With r²SCAN+U, we obtain for Bi$_2$MnTeO$_8$ [No. 12] a g(E$_F$) of 0.13 per eV per atom.
Calculations on BaSr3Ca3 [R-3] with r²SCAN yield a g(E$_F$) of 0.44 per eV per atom.